NbReO6 (P21/m), (001) surface by r2SCAN+rVV10 => semilocal ionization energy 7.65 eV, semilocal EA 6.32 eV
Hf11Sn2N10 (P63/mmc, hexagonal) by r²SCAN => average volume per atom 13 Å^3/atom
Zn5Te4S (Imm2, orthorhombic) by derived from HSE06, and from the study of doping limits (r2SCAN+rVV10, against HSE06's band edges) => width of the Fermi-level window between the doping limits 2.33 eV
SnP2N4 (Pna21) by r2SCAN+rVV10 => average volume per atom 13 Å^3/atom